First-principles data

Within DFT-r2SCAN, a (11-1)-oriented surface of Ho15Ga29Sb (Cm) is found to have a surface energy of 1.16 J m-2. A (20-1)-oriented surface of Cs2GeCl4 (C2/m) was studied in r2SCAN+rVV10, where its surface energy equals 0.16 J m-2.